YCmCl6 [C2]; r²SCAN+rVV10 shifted to the HSE06 gap; direct absorption onset at α = 1 μm⁻¹ 5.90 eV; computed absorption edge offset above E<sub>g</sub> 0.34 eV; direct absorption onset at α = 10 μm⁻¹ 6.12 eV; α<sub>dir</sub>(589 nm) 0.00 per μm; limiting efficiency of a 0.5-micrometre-thick solar cell based on the direct absorption spectrum 0.0 %
HfPd<sub>2</sub>Ag [P4/mmm]; r2SCAN; elastic constant C<sub>11</sub> 208 GPa; elastic constant C<sub>12</sub> 165 GPa; elastic constant C<sub>13</sub> 105 GPa; elastic constant C<sub>33</sub> 255 GPa; elastic constant C<sub>44</sub> 63.8 GPa; elastic constant C<sub>66</sub> 101 GPa
Y<sub>4</sub>TeS<sub>3</sub> [P6<sub>3</sub>/mmc]; r2SCAN; real relative permittivity (n² − k²) at 633 nm -10; imaginary relative permittivity (2nk) at 633 nm 6.4
Mg<sub>5</sub>PdGa<sub>4</sub> [P4/mmm]; r2SCAN; unscreened plasma frequency 8.07 eV; rms electron group velocity at E<sub>F</sub> 12.1 ×10⁵ m/s; interconnect figure of merit ρλ 9.73 ×10⁻¹⁶ Ω m²; minimum unscreened plasma frequency 6.97 eV; highest plasma frequency ω<sub>p</sub> in any direction 8.57 eV; resistivity × MFP along the best axis 8.95 ×10⁻¹⁶ Ω m²